First-principles data

r²SCAN+rVV10 run on polar Pca2₁ phase of ZrO2 with 3.12 cat.% Zn and compensating vacancies on 1.56% of O sites, (001) epitaxial film, biaxial strain of 0%, alloy modelled by one Zr31ZnO63 SQS, spatially uniform switching by oxygen transit through the metal planes, via Pbcm finished: mean anion travel with respect to the cation sublattice = 0.710 angstrom, mean effective charge of an anion over its switching displacement = -2.00 e
r²SCAN+rVV10 run on polar orthorhombic ZrO2 (S.G. 29, Pca21), 3.12% O site vacancies, uncompensated, (111) film, 0% biaxial strain, Zr32O62 supercell, uniform switching with polar and spacer layers exchanging roles finished: mean anion travel with respect to the cation sublattice = 0.587 angstrom, mean effective charge of an anion over its switching displacement = -2.04 e
r²SCAN+rVV10 run on AlN (wurtzite), Mg content 16.7% and Hf content 16.7% of cation sites, (0001) thin film, in-plane biaxial strain 0%, one Al32Mg8Hf8N48 quasirandom supercell, homogeneous ferroelectric switching along the path through the planar h-BN-like configuration finished: mean anion travel with respect to the cation sublattice = 1.106 angstrom, mean effective charge of an anion over its switching displacement = -3.00 e
r²SCAN+rVV10 run on polar orthorhombic (Pca21) ZrO2 with Mg on 3.12% of the cation sites and W on 3.12% of the cation sites, stress-free, one quasi-random Zr30MgWO64 cell, uniform polarization reversal with oxygen crossing the cation planes, through Pbcm finished: mean anion travel with respect to the cation sublattice = 0.708 angstrom, mean effective charge of an anion over its switching displacement = -2.02 e
r²SCAN+rVV10 run on GaN (wurtzite), Li content 4.17% and Nb content 4.17% of cation sites, zero pressure, single Ga44Li2Nb2N48 SQS realization, uniform (no nucleation or domain walls) switching through the layered hexagonal structure finished: mean anion travel with respect to the cation sublattice = 1.264 angstrom, mean effective charge of an anion over its switching displacement = -2.98 e
r²SCAN+rVV10 run on polar orthorhombic HfO2 (space group Pca2_1) with 6.25% of the cations replaced by Mg and 6.25% by W, σ = 0, one Hf28Mg2W2O64 SQS supercell, coherent polarization reversal with polar/spacer layer exchange finished: mean anion travel with respect to the cation sublattice = 0.555 angstrom, mean effective charge of an anion over its switching displacement = -1.97 e
r²SCAN+rVV10 run on Al0.67Sc0.33N (wurtzite), Zn content 4.17% and Hf content 4.17% of cation sites, zero pressure, single Al28Sc16Hf2Zn2N48 SQS realization, uniform (no nucleation or domain walls) switching through the layered hexagonal structure finished: mean anion travel with respect to the cation sublattice = 1.014 angstrom, mean effective charge of an anion over its switching displacement = -3.04 e